{"formula": "MoCo2Au2", "sg": "P-3m1", "xc": "EAM (force field)", "Voigt–Reuss–Hill shear modulus [GPa]": 35.84, "polycrystalline Young's modulus (Hill) [GPa]": 99.72, "elastic stiffness coefficient c11 [GPa]": 211.2, "elastic stiffness coefficient c12 [GPa]": 140.1, "elastic stiffness coefficient c13 [GPa]": 110.2, "elastic stiffness coefficient c33 [GPa]": 233.1}
{"formula": "Co4Ge4NbTa3", "sg": "P-43m, No. 215", "case": "uniaxial strain ∥ [110]: +0.5%", "xc": "MACE-MPA-0+D3(BJ) (machine-learned potential)", "strain energy [meV/atom]": 0.220, "uniaxial tensile stress (negative in compression) [GPa]": 0.941}
{"formula": "SnSi2Ge", "sg": "Imm2", "xc": "r²SCAN", "theoretical density [g/cm3]": 4.275, "avg. NN distance rNN [Å]": 2.459, "lattice constant a [Å]": 4.053, "cell length b [Å]": 13.43, "cell length c [Å]": 7.065, "average distance from Si to its 4 nearest neighbors [Å]": 2.453}
{"formula": "ClCsF6", "sg": "R-3m, No. 166", "case": "uniaxial strain ∥ [11-20]: +2%", "xc": "PET-MAD-S 1.6+D3(BJ) (machine-learned potential)", "volume [Å³/atom]": 17.2}
{"formula": "CuNiSn4", "sg": "P4/mmm, No. 123", "xc": "r²SCAN", "near-Fermi-level density of states (DOS, window half-width ≈ 0.4 eV) [states/eV per atom]": 0.386}
{"formula": "Au2Pt", "sg": "C2/m, No. 12", "case": "uniaxial strain ∥ [100]: +2.4%", "xc": "EAM (force field)", "lowest zone-center optical phonon frequency (negative if imaginary) [cm-1]": 66.23}
{"formula": "Br2LiO4Sb3", "sg": "Amm2, No. 38", "xc": "r²SCAN", "remark": "without LO-TO splitting", "highest phonon wavenumber at q = 0 (without LO–TO splitting) [cm-1]": 555}
{"formula": "Cd4Mg2STe5", "sg": "P3m1, No. 156", "xc": "PBEsol", "remark": "without LO-TO splitting", "highest phonon wavenumber at q = 0 (without LO–TO splitting) [cm-1]": 289}
{"formula": "AsGaInP", "sg": "P3m1, No. 156", "case": "+1.6% equibiaxial strain in (10-10), other strain components zero", "xc": "PET-OMAD-S (machine-learned potential)", "strain energy [meV/atom]": 5.646, "mean in-plane stress (negative in compression) [GPa]": 2.261}
{"formula": "BrISb2Zn4", "sg": "I-4, No. 82", "case": "at the lattice parameters of Zn4As2IBr", "xc": "M06-SX", "theoretical bandgap [eV]": 2.20}
{"formula": "MoIrGeSi", "sg": "Cmmm", "xc": "SevenNet-l3i5 (machine-learned potential)", "volume [Å³/atom]": 14.5}
{"formula": "NaO2PPtS2", "sg": "Ima2, No. 46", "xc": "r²SCAN+D3(BJ)-ATM", "average high-frequency dielectric constant": 3.542, "isotropically averaged refractive index n(λ → ∞)": 1.882}
{"formula": "BaHfO8V2", "sg": "P-3m1, No. 164", "case": "ε_biax = +2% in the (10-10) plane", "xc": "TPSSh", "theoretical lowest direct bandgap [eV]": 4.091}
{"formula": "IrPTe", "sg": "P213, No. 198", "xc": "PET-MAD-S 1.6 (machine-learned potential)", "polycrystalline P-wave velocity [km s⁻¹]": 5.171, "polycrystalline shear wave velocity [km s⁻¹]": 3.102, "Debye temperature (elastic) [K]": 385.4}
{"formula": "Ir4SrY", "sg": "F-43m, No. 216", "xc": "PET-MAD-S 1.6 (machine-learned potential)", "Voigt–Reuss–Hill shear modulus [GPa]": 54.94, "polycrystalline Young's modulus (Hill) [GPa]": 148.6, "elastic stiffness coefficient c11 [GPa]": 222.6, "elastic stiffness coefficient c12 [GPa]": 140.0, "elastic stiffness coefficient c44 [GPa]": 66.50, "VRH Poisson's ratio": 0.352}
{"formula": "indium arsenate", "sg": "I41/a, No. 88", "case": "at the lattice parameters of BiAsO4", "xc": "DD-r²SCANH", "theoretical lowest direct bandgap [eV]": 2.912}